Simulation summary

Os$_3$Zr$_2$Sb$_2$ (R3m) by r2SCAN → calculated density 12.66 g/cm³, E$_{hull}$ (compound itself excluded from the hull) 92 meV per atom, crystal binding energy relative to isolated atoms 6.21 eV per atom
Ta$_7$Cu$_6$LuO$_{22}$ (R$\bar{3}$) by r2SCAN+U → calculated density 8.40 g/cm³, E$_{hull}$ (compound itself excluded from the hull) 32 meV per atom
Be$_3$SeS$_2$ (Cc) by HSE06 → volume per atom 15 Å³ per atom
AlLa$_2$O$_4$ (I4/mmm) by r2SCAN → magnetization M 0.0 μ_B/atom
CaGe3Se4 (Pm) by B3LYP → calculated smallest valence-to-conduction band separation at the same k-point 1.87 eV, calculated density 4.45 g/cm³
Pt3Bi2S2 (I213) by r2SCAN → magnetization M 0.0 μ_B/atom
YO (R$\bar{3}$m) by r2SCAN → ΔE$_f$ -3.1 eV per atom
Sr$_2$C$_{12}$HF (P$\bar{6}$m2) by r2SCAN → shear modulus G 89 GPa, Young's modulus E 221 GPa
Be5Se4S (P3m1) by r2SCAN+rVV10 → volume per atom 16 Å³ per atom
GaCu$_2$O$_4$ (R$\bar{3}$m), (11$\bar{2}$0) face by r2SCAN → surface formation energy 0.6 J m-2
Hf$_3$B$_2$C$_2$ (R$\bar{3}$m) by r2SCAN → r2SCAN electron-phonon resistivity at 300 K in the lowest-resistivity direction 12.72 μΩ cm, r2SCAN electrical resistivity anisotropy ratio (max/min) 1.11, r2SCAN electron-phonon resistivity at 77 K in the Ziman approximation 1.11 μΩ cm, phonon-limited TCR at 300 K 0.503 % per K, r2SCAN Drude scattering time τ at 300 K 20.1 fs, r2SCAN plasma frequency 4.23 eV
Hf$_4$CN$_3$ (P3m1) by PBEsol → magnetization M 0.0 μ_B/atom
In$_2$BaTe$_4$ (Cccm) by r2SCAN+rVV10 → ΔE$_f$ -1.0 eV per atom
MnMgGe$_3$O$_8$ (P6$_3$mc), (11$\bar{2}$0) face by r2SCAN+U → surface formation energy 1.1 J m-2
Cu$_2$BaO$_4$ (Fmmm) by r2SCAN+U → magnetization M 0.0 μ_B/atom
Cs$_2$GeO$_3$ (C2/m) by r2SCAN → mean sound velocity (Debye average) 1.46 km s⁻¹, max. P-wave velocity V$_P$ over all directions 3.66 km s⁻¹, lowest elastic wave velocity along any direction 0.52 km s⁻¹, polycrystalline acoustic impedance 14.3 MRayl, κ$_{min}$ (Cahill, 300 K) 0.39 W m-1 K-1